Calculated properties

formula	method	remark	shortest distance to an Cu atom at the most stable adsorption site [Å]	adatom height at the lowest-energy site, relative to the outermost atom of the clean surface [Å]	net Bader charge at the lowest-energy adsorption site [e]	absolute Hirshfeld spin moment of the adatom at its most stable site [Bohr magnetons]
a single W adatom on Cu(111) with Al in a quarter of its top layer	r2SCAN+rVV10	functionals disagree on its spin; the added element's arrangement is assumed	2.44	1.75	0.20	3.32